First-principles data

Calculations on HfSiC$_2$ (P6$_3$mc) with HSE06@PBE yield a theoretical smallest direct gap of 1.927 eV.

With PBE, we obtain for YTi$_2$Si$_2$ (P$\bar{3}$m1) a density of states at the Fermi level of 0.712 states/eV per atom, a spin polarization near the Fermi level of 10.03 % and a maximum local spin moment of 0.690 μ_B.

Calculations on Al3P2As (P3m1) (-0.8% biaxial strain in the (0001) plane) with PBE yield a theoretical smallest direct gap of 2.471 eV.

With SevenNet-l3i5 (machine-learned potential), we obtain for BaSrIrO4 (I4mm) an atomic volume of 15 Å³/atom.

With PBEsol, we obtain for Li3AlH6 (R-3) a static ε$_r$ of 9.

With HSE06@PBE, we obtain for a sheet of WMo2S6 a theoretical smallest direct gap of 2.430 eV.

With PBE, we obtain for Pd$_4$GeSi (P$\bar{6}$m2) a crystallographic density D$_x$ of 9.790 g cm⁻³, an average distance from each atom to its closest neighbor of 2.572 Å, a lattice parameter along the a axis of 4.252 Å, a unit cell dimension c of 5.703 Å and a mean first-shell distance ⟨R⟩ for the Pd site of 2.795 Å.

With HSE06@PBE, we obtain for α-diselenium dibromide a theoretical smallest direct gap of 2.174 eV.

With PET-OMAD-S (machine-learned potential), we obtain for Ga$_4$Sn$_3$Ge (I$\bar{4}$2m) a lowest zone-center optical phonon frequency (negative if imaginary) of 33.38 cm^-1.

Calculations on Au2In (I4/mmm) with PBEsol yield a lowest zone-center optical phonon frequency (negative if imaginary) of 84.01 cm^-1.

Calculations on Ti$_4$Al$_2$CN (P$\bar{3}$m1) with PBE yield a ΔH$_f$ of -1.0 eV atom⁻¹.

With SevenNet-0 (machine-learned potential), we obtain for BaSrZr$_2$O$_6$ (P4/mmm) an atomic volume of 15 Å³/atom.